DFT results

| crystal | symmetry | case | method | remark | surface energy per unit area [J/m²] |
|---|---|---|---|---|---|
| tetragonal Co2Pt | I4/mmm, no. 139 | (110)-oriented surface, 9.3 Å thick layer | BEEF-vdW | doubtful: it includes the strain energy of another functional's geometry | 2.13 |